First-principles data

We ran r2SCAN, with independent particles on orthorhombic BaMg2Cu [#63] and found that its 193 nm k value of the film is 1.23, its film n at 193 nm is 0.61 and its thickness giving an optical density (OD) of 3 at a wavelength of 193 nm is 94 nm.
We ran r2SCAN, with independent particles on monoclinic Ca3Be2Ge4 [#12] and found that its 193 nm k value of the film is 2.00 and its film n at 193 nm is 1.38.